The (11-20) surface plane of Al2NP in #156 (t_film = 8.6 Å) was studied in GGA-PBEsol, where its surface energy σ equals 0.4 J/m^2. The (010) surface plane of Cu2Pt in #11 (t_film = 4.0 Å) was studied in r²SCAN, where its surface energy σ equals 2.0 J/m^2. Within PET-OMat-S (machine-learned potential), the (110) surface plane of MoSi2-type Al2Fe (t_film = 8.4 Å) is found to have a surface energy σ of 1.7 J/m^2. Within MACE-MPA-0 (machine-learned potential), the (11-20) surface plane of HfN2Ti in #187 (t_film = 7.6 Å) is found to have a surface energy σ of 2.3 J/m^2. The (11-20) surface plane of CaF2HgI2 in #166 (t_film = 3.9 Å) was studied in PET-MAD-S 1.6 (machine-learned potential), where its surface energy σ equals 0.1 J/m^2. Within r²SCAN+D3(BJ), the (0001) surface plane of alpha-quartz O2Si (t_film = 9.1 Å) (remark: doubtful: it includes the strain energy of another functional's geometry) is found to have a surface energy σ of 2.7 J/m^2. Measurements on O2Si (quartz, P3121) find a mean surface energy of 0.78 J/m² (powder). The (100) surface plane of HfN6Zr5 in #12 (t_film = 20.7 Å) was studied in r²SCAN (remark: doubtful: it includes the strain energy of another functional's geometry), where its surface energy σ equals 1.6 J/m^2. Within GGA-PBEsol, the (10-11) surface of AlB2-type NbB2 in P6/mmm (4.2 Å film) is found to have a surface energy σ of 2.5 J/m^2. Within PET-OMAD-S (machine-learned potential), the (110) surface plane of rock-salt CNb in #225 (t_film = 9.4 Å) is found to have a surface energy σ of 3.2 J/m^2. In experiments on CNb (Fm-3m), the mean surface energy is 2.35 J/m². The (110) surface of RuFe in Pm-3m (10.5 Å film) was studied in vdW-DF-cx (remark: doubtful: it includes the strain energy of another functional's geometry), where its surface energy σ equals 2.9 J/m^2. The (11-20) surface plane of L11 CuNi (t_film = 3.7 Å) was studied in optB88-vdW, where its surface energy σ equals 2.6 J/m^2. Within rigid-ion Morse (force field), the (001) surface plane of theta-Al2O3 (t_film = 5.5 Å) is found to have a surface energy σ of 1.9 J/m^2. In the lab, Al2O3 (phase not stated) shows a mean surface energy of 0.905 J/m² (face). Within DFT-LDA, the (100) surface plane of Co2NiSi6 in #139 (t_film = 5.7 Å) (remark: doubtful: it includes the strain energy of another functional's geometry) is found to have a surface energy σ of 2.0 J/m^2. Within RPBE, the (11-20) surface of HgZnSSe in P3m1 (8.1 Å film) (remark: doubtful: it includes the strain energy of another functional's geometry) is found to have a surface energy σ of 0.1 J/m^2. Within rigid-ion Morse (force field), the (100) surface plane of Mg3O5Zn2 in #12 (t_film = 17.3 Å) is found to have a surface energy σ of 2.8 J/m^2. The (010) surface plane of orthorhombic CaCl2 in #58 (t_film = 16.2 Å) was studied in r²SCAN+D3(BJ) (remark: doubtful: it includes the strain energy of another functional's geometry), where its surface energy σ equals 0.4 J/m^2. Within GGA-PBEsol, the (110) surface plane of chalcopyrite GaInP2 in #122 (t_film = 6.0 Å) is found to have a surface energy σ of 0.8 J/m^2. The (11-20) surface plane of In3NP2 in #156 (t_film = 3.9 Å) was studied in DFT-LDA (remark: doubtful: it includes the strain energy of another functional's geometry), where its surface energy σ equals 0.6 J/m^2. The (010) surface of CoNiGeSi in P21/m (4.9 Å film) was studied in GGA-PBE (remark: doubtful: it includes the strain energy of another functional's geometry), where its surface energy σ equals 1.9 J/m^2. The (11-20) surface of Cd4SeTe3 in R3m (9.2 Å film) was studied in PET-MAD-S 1.6 (machine-learned potential), where its surface energy σ equals 0.3 J/m^2. The (001) surface plane of C49-Si2Ti (t_film = 5.4 Å) was studied in DFT-LDA (remark: doubtful: it includes the strain energy of another functional's geometry), where its surface energy σ equals 2.1 J/m^2. The (010) surface plane of GeO4Si in #65 (t_film = 12.3 Å) was studied in GGA-PBE (remark: doubtful: it includes the strain energy of another functional's geometry), where its surface energy σ equals 0.9 J/m^2. The (0001) surface plane of hcp Cu (t_film = 10.3 Å) was studied in EAM (force field), where its surface energy σ equals 1.5 J/m^2. When Cu (phase not stated) is measured, the mean surface energy is 1.72 J/m² (at the melting point). Within PBE+D3(BJ), the (11-20) surface plane of Cd2SSe in #156 (t_film = 4.3 Å) (remark: doubtful: it includes the strain energy of another functional's geometry) is found to have a surface energy σ of 0.4 J/m^2. The (001) surface plane of monoclinic HfO2 (t_film = 10.3 Å) was studied in TPSS (remark: doubtful: it includes the strain energy of another functional's geometry), where its surface energy σ equals 1.6 J/m^2. Within r²SCAN, the (001) surface of RuS2 in Pnnm (3.6 Å film) is found to have a surface energy σ of 1.1 J/m^2. The (010) surface of CoPdAs in Pnma (5.5 Å film) was studied in PET-OMat-S (machine-learned potential), where its surface energy σ equals 1.3 J/m^2. The (001) surface plane of cubic CoGe (t_film = 4.6 Å) was studied in DFT-LDA, where its surface energy σ equals 1.7 J/m^2. Within r²SCAN, the (11-20) surface plane of AlAs2Ga in #156 (t_film = 4.0 Å) is found to have a surface energy σ of 0.6 J/m^2. Within MACE-MPA-0 (machine-learned potential), the (100) surface plane of CSi5 in #44 (t_film = 7.1 Å) is found to have a surface energy σ of 1.1 J/m^2. The (11-20) surface of AlInO3 in R3c (7.8 Å film) was studied in MACE-MPA-0 (machine-learned potential), where its surface energy σ equals 1.2 J/m^2. Within r²SCAN, the (100) surface of Sc2O3 in C2/m (16.9 Å film) is found to have a surface energy σ of 1.2 J/m^2.